{"formula": "BaCa2LaAu", "sg": "P4/mmm, #123", "xc": "r²SCAN+rVV10", "theoretical bandgap energy [eV]": 0.0}
{"formula": "Sr2CAs2ClBr", "sg": "Cm, #8", "case": "-1.5% uniaxial strain along [010], other dimensions held", "xc": "WC", "theoretical bandgap energy [eV]": 1.0}